Simulation summary

With HSE06, we obtain for a (110) slab of PdMoTa2 in P4/mmm (11.4 Å thick film) an electron work function of 4.57 eV. With r²SCAN, we obtain for a (100) slab of NiRh3 in I4/mmm (5.6 Å thick film) (remark: doubtful) an electron work function of 4.90 eV. Calculations on a (010) slab of Mo2TaTi in Cmcm (8.9 Å thick film) with HSE06 yield an electron work function of 4.69 eV. With r2SCAN+rVV10, we obtain for a (101) slab of AlNb4B in P4/mcc (5.8 Å thick film) an electron work function of 3.86 eV. With HISS+SOC, we obtain for a (11-20) slab of VNb2TaC2 in P3m1 (9.2 Å thick film) an electron work function of 3.34 eV. Calculations on a (001) slab of WTa2Ge6 in C222 (20.1 Å thick film) with r2SCAN+SOC yield an electron work function of 4.30 eV. With PBEsol, we obtain for a (100) slab of GaZnFe4 in C2/m (3.5 Å thick film) an electron work function of 3.87 eV. With HSE06, we obtain for a (010)-oriented film of AlNi5 (~11 Å thick ({110} of the parent cubic lattice)) (remark: doubtful) an electron work function of 4.20 eV.